First-principles data

Compound & Symmetry & System & Functional & Remark & Result \\
\hline
interstitial B at the coincidence interface of Si-terminated NiSi2(111) with O-terminated α-quartz SiO2(0001) & - & ground-state interstitial site, one solute per 0.88 nm² of interface, 7:4 surface-cell match, rotation angle 19.1°, SiO2 under 2.4% and 2.4% in-plane strain & DFT (r2SCAN) & not checked against measurements; an idealized interface, with no sites tried inside the SiO2; the partner has distorted; may depend strongly on the coverage & segregation energy from an interstitial site in bulk NiSi2 (negative if bound) -3.02 eV \\
amorphous In2O3 & - & In atom (bonded to 4 O; 3.18 Å from the defect) at interstitial H (charge +1; as a hydroxyl; nearest metals In at 2.7 Å, In at 2.7 Å, In at 2.7 Å, In at 3.2 Å and In at 3.8 Å) & DFT (r2SCAN) & not checked against measurements; a learned potential made the glass; the structure isn't a minimum in HSE06; without the cell's charged background, about 0.2 eV higher per unit of positive charge; with the core hole its sign may differ & initial-state In 1s binding-energy shift (relative to its element's mean in the defect-free film) -0.02 eV; initial-state In 1s binding-energy shift (relative to the same atom without the defect) 0.17 eV \\
amorphous In-Ga oxide (In:Ga = 1:5) & - & O atom (neighbours Ga at 1.87 Å (which has 3 O), In at 2.13 Å (5 O), Ga at 2.15 Å (5 O), In at 2.23 Å (5 O); 3.27 Å from the defect) at an O vacancy holding one H (charge 0; as H on metal; the missing O was bonded to 1 In and 2 Ga; nearest metals Ga at 1.7 Å, In at 1.9 Å, Ga at 2.3 Å, Ga at 3.3 Å and In at 3.4 Å) & HSE06 on r2SCAN geometries & a learned potential made the glass; this form is never the stable one in HSE06 & net s spin on the atom (in its PAW sphere) 0.009 electrons; net p spin on the atom (in its PAW sphere) 0.059 electrons \\
all-amorphous Al2O3-on-InGaZn4O7 stack & - & O atom (bonded to 1 Al at 1.72 Å and 2 Zn at 1.89 to 1.90 Å; bonded to the added Zn; 0.3 Å into the amorphous InGaZn4O7 from the interface) at Zn on Al's site (charge -1; 0.2 Å into the amorphous InGaZn4O7 from the interface) in a stack & r2SCAN ΔSCF on HSE06 geometries & atoms' shifts narrowly missed their lab check; one small model of the interface & core-level O 1s binding-energy shift (relative to the same atom without the defect) -0.96 eV \\
wurtzite AlN & - & pair made of Mg replacing Al and Li replacing Al, most stable geometry for each charge state & hybrid DFT (HSE06) & not checked against measurements & change in formation energy at a hydrostatic volume change of -1.5% (charge -1, Fermi level at the valence band top) 178 meV; change in formation energy at a hydrostatic volume change of +1.5% (charge -1, Fermi level at the valence band top) -186 meV; change in formation energy at -2% biaxial strain in the (001) plane (charge -1, Fermi level at the valence band top) 606 meV; change in formation energy at +2% biaxial strain in the (001) plane (charge -1, Fermi level at the valence band top) -708 meV; change in formation energy at -1% strain under uniaxial stress along [100] in the most favourable orientation (charge -1, Fermi level at the valence band top) 102 meV; change in formation energy at +1% strain under uniaxial stress along [100] in the most favourable orientation (charge -1, Fermi level at the valence band top) -147 meV \\
amorphous In-Ga-Zn oxide (In:Ga:Zn = 5:1:3) & - & H atom (neighbours In at 1.96 Å (which has 5 O), In at 1.96 Å (5 O); nearest O at 2.57 and 2.61 Å) at interstitial H (charge -1; as H on metal; nearest metals In at 2.0 Å, In at 2.0 Å, Zn at 2.6 Å, Zn at 3.0 Å and Ga at 3.2 Å) & LAK on r2SCAN geometries & such values missed their lab check, which had only other elements; a learned potential made the glass; usually not the lowest form at this charge & quadrupole coupling C_Q of ²H 0.051 MHz; field-gradient asymmetry η 0.25 \\
MgO & Fm-3m & Hf on Mg's site, net spin 0 μB at charge +2 and 1 μB at charge +1 & HISS & this method missed its lab check & transition level above valence band (+2/+1) 6.19 eV; transition level below conduction band (+2/+1) 1.62 eV \\
regular Si-O bond near the interface of SiO2 on relaxed Si0.25Ge0.75(001) & - & 0.4 Å into the Si0.25Ge0.75 from interface 1, total charge 0, reaction: Si-O + H2 → Si-H + H-O & HISS & one path at one site in one model; not checked against measurements & energy of the initial state relative to the neutral site alone and H2 in the gas 0.13 eV; energy of the transition state relative to the neutral site alone and H2 in the gas 2.48 eV \\